DFT results

We ran OFR2 on monoclinic SnSTe [Pm, #6] (Pm atomic arrangement with 63% mixed pairs) (remark: doubtful: it includes the strain energy of another functional's geometry) and found that its energy relative to the Aem2 ordering is -54.41 meV atom⁻¹.